Formula	Space group	Functional	Result
monoclinic K3AcNp2Te6	C2/m	r²SCAN+rVV10	effective mass of electrons along the crystallographic b axis 0.37 m_0; electron effective mass at 3° from the normal to the bc plane 0.59 m_0; me* at 3° from c 0.80 m_0
monoclinic Cs2RbCo(CN)6	P21/c	r2SCAN meta-GGA	Bader volume averaged over Cs sites 40.2 Å³; Bader volume averaged over Rb sites 28.0 Å³; Bader volume averaged over Co sites 7.7 Å³; Bader volume averaged over C sites 10.7 Å³; Bader volume averaged over N sites 24.5 Å³